| Formula | Symmetry | System | Functional | Remark | ¹⁷O principal hyperfine coupling constant (smallest in magnitude) [MHz] | ¹⁷O HFC principal value Aii (second largest in magnitude) [MHz] | Largest-magnitude principal value of the ¹⁷O hyperfine tensor [MHz] | A_iso^core(¹⁷O) [MHz] |
|---|---|---|---|---|---|---|---|---|
| polar orthorhombic hafnia | Pca2₁, no. 29 | strontium-fluorine pair (Sr_Hf–F_O), charge 0, spin 1/2, on the O site with 3 Hf at a mean 2.10 Å, about C1 symmetry, nucleus: O with 1 O at 2.07 Å and 4 Hf at 2.17 to 2.33 Å, 2.07 Å from the atom with the most spin | HSE06 hybrid DFT | this charge is never the stable one; the electron may be partly the host's own | -18.1 | -18.5 | -195 | 50.3 |
| alpha-aluminum oxide | R3̄c, no. 167 | vacancy-hafnium pair (V_O–Hf_Al), charge -2, spin 1/2, about C1 symmetry, nucleus: O with 4 Al at 1.86 to 2.03 Å, 3.39 Å from the atom with the most spin | HSE06 hybrid DFT | - | -42.8 | -43.0 | -57.4 | 3.06 |